First-principles data

When hexagonal Pt$_2$Te (platinum telluride) in P6$_3$/mmc is calculated with MACE-MPA-0 (machine-learned potential), the lowest optical phonon at the zone centre (negative if imaginary) is 57.60 cm⁻¹.

When monoclinic CuC$_4$N$_2$H$_4$Cl$_2$ in C2/m is calculated with r2SCAN+D3(BJ), the lowest optical phonon at the zone centre (negative if imaginary) is 90.90 cm⁻¹.

When monoclinic CsLiMgO$_2$ (cesium lithium magnesium oxide) in C2/m is calculated with MACE-MPA-0 (machine-learned potential), the lowest optical phonon at the zone centre (negative if imaginary) is 34.52 cm⁻¹.

We ran PET-OMAD-S (machine-learned potential) on tetragonal intermetallic Sr$_2$MgAg in P4mm and found that its lowest optical phonon at the zone centre (negative if imaginary) is 57.33 cm⁻¹.

When tetragonal intermetallic CdCu in P4/mmm is calculated with N12, the lowest optical phonon at the zone centre (negative if imaginary) is 168.0 cm⁻¹.

When rhombohedral BiNaSTe in R3m is calculated with HSE06 hybrid DFT, the lowest optical phonon at the zone centre (negative if imaginary) is 63.58 cm⁻¹.

We ran r2SCAN meta-GGA on orthorhombic LaMoN$_3$ (lanthanum molybdenum nitride) in Pmc2$_1$ (+1.6% [010] uniaxial strain) and found that its lowest optical phonon at the zone centre (negative if imaginary) is 61.39 cm⁻¹, its mean electronic relative permittivity is 10.39 and its long-wavelength refractive index (mean over directions) is 3.224.

We ran DFT (PBEsol) on tolovkite (IrSSb) in P2$_1$3 and found that its lowest optical phonon at the zone centre (negative if imaginary) is 105.6 cm⁻¹, its mean lattice thermal conductivity at 300 K is 25.57 W/(m K) and its mean lattice thermal conductivity at 300 K with a single isotope of each element is 26.01 W/(m K).